When a Zn atom (bonded to 4 O at 1.90 to 2.25 Å) in a-GaZnO (Ga:Zn = 2:1) (undefected host, quenched structure no. 6) is calculated with LAK on r2SCAN geometries (remark: such values missed their lab check; a learned potential made the glass), the quadrupole coupling C_Q of ⁶⁷Zn is 47.5 MHz. When vacancy-trapped iodine in wolfram (Pm-3n, #223) (most stable inequivalent W site, I coordinated by 14 W, vacancy formation included, μ_I from I2 gas) is calculated with RPBE on rescaled r2SCAN geometries (remark: not checked against measurements), the solution energy (without zero-point energy) is 5.19 eV and the solution energy (with zero-point energy from r2SCAN) is 5.21 eV. We ran optB86b-vdW on r2SCAN geometries on an Os(C) center in tungsten monocarbide (P-6m2, #187) (Δμ_i ≤ 0 and vacancy E_f ≥ 0 as the only bounds on the rich limits, no limits from other compounds) (remark: not checked against measurements) and found that its solution energy (W-rich, Os from bulk Os) is 8.08 eV and its solution energy (C-rich, Os from bulk Os) is 8.57 eV. When the band of the scissor of NH2 bonded to Si (2 modes per cell) at the reacting site after the step N-H* + Si(nPr)(OMe)3 → N-Si(nPr)(OMe)2* + MeOH on β-Si3N4(0001) surface terminated with 6.0 NH2 and 6.0 NH per nm² (cell area 1.5 nm²) is calculated with rev-vdW-DF2 (remark: such values missed their lab check in r2SCAN+rVV10; the product may have lower forms), the harmonic wavenumber (intensity-weighted mean) is 1481 cm-1. We ran binary-encounter-Bethe (BEB) theory on G0W0 levels//ωB97X-D3(BJ) on gaseous FeCl(CO)3 (name: tricarbonylchloroiron) (remark: not checked against measurements; a ground state's spin is unsure) and found that its total electron-impact ionization cross section at 70 eV is 15.7 Å², its total electron-impact ionization cross section at 100 eV is 16.1 Å², its total electron-impact ionization cross section at 200 eV is 13.9 Å², its total electron-impact ionization cross section at 500 eV is 8.82 Å² and its total electron-impact ionization cross section at 1000 eV is 5.53 Å². We ran r2SCAN on GaP (F-43m) (in shear on (111) along [11-2], other stresses relaxed) and found that its shortest Ga-P distance (among the unstrained crystal's neighbours, at the highest stress) is 2.35 Å and its longest Ga-P distance (among the unstrained crystal's neighbours, at the highest stress) is 2.46 Å. We ran rev-vdW-DF2 on the Ta(CH3)3Cl2 adsorbate on the aluminum-terminated (110) face of Al3Ta already covered by 17.2 additional aluminum atoms per square nanometer (surface cell area 1.4 nm²) (remark: this method missed its lab check on clean surfaces) and found that its adsorption energy (negative if bound) is -0.49 eV. When interstitial H in amorphous In-Si oxide (In:Si = 14:1) (18 sampled sites that can trap electrons, Fermi level at the conduction band minimum) is calculated with r2SCAN (remark: a learned potential made the glass; not checked against measurements), the share of sites whose stable charge is +1 is 100 %. When the reaction CHCHC* → CCHC* + H* on Si-terminated HfSi(210) (axes b < c < a) is calculated with RPBE//rev-vdW-DF2 (remark: not checked against measurements), the reaction energy (each species adsorbed separately) is 0.65 eV. When SiH3CH3 adsorbed on Si-terminated NbSi2(10-12) precovered with 5.2 I per nm² (1.53 nm² cell) is calculated with r2SCAN+rVV10//rev-vdW-DF2 (remark: the same calculation in rev-vdW-DF2 missed its lab check on clean surfaces; the surface itself rearranges; an adsorbed state may be short-lived), the adsorption energy (negative if bound) is -0.41 eV. We ran r2SCAN with a full core hole on an O atom (neighbours In at 2.07 Å (which has 5 O), In at 2.13 Å (5 O), In at 2.17 Å (5 O), In at 2.42 Å (6 O); 3.99 Å from the defect) at an O vacancy (charge +2; the missing O was bonded to 2 In and 1 Zn; nearest metals Zn at 1.5 Å, In at 2.1 Å, Zn at 2.7 Å, In at 2.9 Å and Zn at 3.1 Å) in amorphous In-Zn oxide (In:Zn = 2:1) (1 eV broadening, energy scale calibrated to ZnO's measured peak) (remark: such values missed their lab check; a learned potential made the glass) and found that its onset of the O K-edge absorption (where the cross-section reaches 0.25 Mb) is 531.20 eV, its centroid of the O K-edge absorption (over 528 to 548 eV) is 538.38 eV, its peak energy of the O K-edge absorption (1st of 2 peaks) is 532.4 eV and its peak energy of the O K-edge absorption (2nd of 2 peaks) is 537.0 eV. We ran r2SCAN on an H atom (neighbours Zn at 1.62 Å (which has 2 O), Zn at 1.69 Å (3 O); nearest O at 2.67 and 2.75 Å) at an O vacancy holding one H (charge 0; as H on metal; the missing O was bonded to 1 Ga and 2 Zn; nearest metals Zn at 1.2 Å, Ga at 1.7 Å, Zn at 2.5 Å, Zn at 3.3 Å and Ga at 3.4 Å) in a-GaZnO (Ga:Zn = 1:2) (remark: a learned potential made the glass; it may ionize in a larger cell; this form is never the stable one in HSE06) and found that its net s spin on the atom (in its PAW sphere) is 0.054 electrons.